Computed values

At the HSE06 ΔSCF on r2SCAN+rVV10 geometries level, a C atom (in a molecule with no bond to the surface; bonded to 3 H and N; one of 6 alike) of intact adsorbed SiH(NMe2)3 on a-SiO2 with OH coverage of 4.1 nm⁻² (surface concentration Γ = 0.69 nm⁻²) (remark: not checked against measurements; one small patch, and a learned potential made the glass; the surface is metastable, as it has a lower form) shows a core-level C 1s binding-energy shift (relative to C bonded to 3 H and N in gaseous SiH(NMe2)3) of -0.05 eV.